1. SnO₂ (P42/mnm) doped on the Sn site at an atomic ratio Mo/(Mo+Sn) of 4.17% (1.1×10²¹ cm⁻³), periodic array of neutral dopants, at the undoped r2SCAN lattice, no spin-orbit coupling: LAK on r2SCAN geometries (remark: the same calculation in HSE06 missed its lab check; other states lie between the host-like edges) calculated change in the band gap on doping (between the host-like band edges) 0.138 eV
2. hexagonal MoTe₂ (2H, P63/mmc) with 12.5% Ta occupancy of the Mo site (1.6×10²¹ Ta atoms/cm³), bulk layered crystal, periodic array of neutral dopants, at the undoped r2SCAN+rVV10 lattice, no spin-orbit coupling: r2SCAN on r2SCAN+rVV10 geometries (remark: the same calculation in HSE06 missed its lab check) calculated change in the band gap on doping (between the host-like band edges) -0.049 eV
3. SnO₂ (P42/mnm) doped on the Sn site at an atomic ratio W/(W+Sn) of 4.17% (1.1×10²¹ cm⁻³), periodic array of neutral dopants, at the undoped r2SCAN lattice, no spin-orbit coupling: HSE06 on r2SCAN geometries (remark: this method missed its lab check; dopant states pin the Fermi level, so the carrier count is an estimate) calculated change in the band gap on doping (between the host-like band edges) 0.054 eV
4. Ge (Fd-3m) with C on 0.781% of the Ge sites (3.4×10²⁰ cm⁻³), periodic array of neutral dopants, at the undoped r2SCAN lattice, no spin-orbit coupling, conduction band edge taken at L: LAK on r2SCAN geometries (remark: the same calculation in HSE06 missed its lab check; other states lie between the host-like edges) calculated change in the band gap on doping (between the host-like band edges) -0.049 eV
5. In-site-doped InAs (F-43m) with 6.6×10²⁰ Cd atoms per cm³ (3.7% of that sublattice), periodic array of neutral dopants, at the undoped r2SCAN+rVV10 lattice, no spin-orbit coupling: r2SCAN (remark: the same calculation in HSE06 missed its lab check) calculated change in the band gap on doping (between the host-like band edges) -0.012 eV
6. β-Ga₂O₃ (space group C2/m) doped with 3.2×10²¹ cm⁻³ Mo (8.33% substitution on the Ga sublattice), periodic array of neutral dopants, site beside 6 O, at the undoped r2SCAN lattice, no spin-orbit coupling: r2SCAN (remark: not checked against measurements; other states lie between the host-like edges) calculated change in the band gap on doping (between the host-like band edges) 0.325 eV
7. ZnO:F (P6₃mc) with [F] = 5.9×10²⁰ cm⁻³ (1.39% of O sites), periodic array of neutral dopants, at the undoped r2SCAN lattice, no spin-orbit coupling: TASK on r2SCAN geometries (remark: the same calculation in HSE06 missed its lab check) calculated change in the band gap on doping (between the host-like band edges) -0.045 eV
8. 3C-SiC (F-43m) at a substitutional Ga doping level of 7.6×10²⁰/cm³ (1.56% of Si sites), periodic array of neutral dopants, at the undoped r2SCAN lattice, no spin-orbit coupling: TASK on r2SCAN geometries (remark: the same calculation in HSE06 missed its lab check) calculated change in the band gap on doping (between the host-like band edges) -0.051 eV
9. 2H-MoSe2 (P63/mmc) with As on 6.25% of the Se sites (2.0×10²¹ cm⁻³), bulk layered crystal, periodic array of neutral dopants, at the undoped r2SCAN+rVV10 lattice, no spin-orbit coupling: HSE06 on r2SCAN+rVV10 geometries (remark: this method missed its lab check) calculated change in the band gap on doping (between the host-like band edges) -0.316 eV
10. Ga-site-doped GaAs (F-43m) with 8.1×10²⁰ Be atoms per cm³ (3.7% of that sublattice), periodic array of neutral dopants, at the undoped r2SCAN lattice, no spin-orbit coupling: HSE06 on r2SCAN geometries (remark: this method missed its lab check) calculated change in the band gap on doping (between the host-like band edges) -0.009 eV
11. Si3Ge (P-4m2) with B on 1.56% of the Ge sites (1.9×10²⁰ cm⁻³), ordered alloy, periodic array of neutral dopants, at the undoped r2SCAN lattice, no spin-orbit coupling: r2SCAN (remark: the same calculation in HSE06 missed its lab check) calculated change in the band gap on doping (between the host-like band edges) 0.001 eV
12. ZnO (hexagonal, P63mc) with 6.25% Zr occupancy on the Zn site (2.6×10²¹ cm⁻³), periodic array of neutral dopants, at the undoped r2SCAN lattice, no spin-orbit coupling: LAK on r2SCAN geometries (remark: the same calculation in HSE06 missed its lab check) calculated change in the band gap on doping (between the host-like band edges) -0.128 eV
13. In₂O₃:Y (Ia-3, 6.25% of In sites, [Y] = 1.9×10²¹ cm⁻³), periodic array of neutral dopants, site beside 6 O, at the undoped r2SCAN lattice, site symmetry 2, no spin-orbit coupling: LAK on r2SCAN geometries (remark: the same calculation in HSE06 missed its lab check; another form is close in energy, and other methods may prefer it) calculated change in the band gap on doping (between the host-like band edges) 0.231 eV
14. c-Ge (Fd-3m) at a substitutional Te doping level of 8.1×10²⁰ cm⁻³ (atomic fraction 1.85%), periodic array of neutral dopants, at the undoped r2SCAN lattice, no spin-orbit coupling, conduction band edge taken at L: LAK on r2SCAN geometries (remark: the same calculation in HSE06 missed its lab check) calculated change in the band gap on doping (between the host-like band edges) -0.090 eV
15. Ga-site-doped GaAs (F-43m) with 8.1×10²⁰ Zn atoms per cm³ (3.7% of that sublattice), periodic array of neutral dopants, at the undoped r2SCAN lattice, no spin-orbit coupling: HSE06 on r2SCAN geometries (remark: this method missed its lab check) calculated change in the band gap on doping (between the host-like band edges) -0.059 eV
16. In-site-doped InAs (F-43m) with 5.6×10²⁰ Cd atoms per cm³ (3.12% of that sublattice), periodic array of neutral dopants, at the undoped r2SCAN+rVV10 lattice, no spin-orbit coupling: LAK on r2SCAN geometries (remark: the same calculation in HSE06 missed its lab check) calculated change in the band gap on doping (between the host-like band edges) -0.010 eV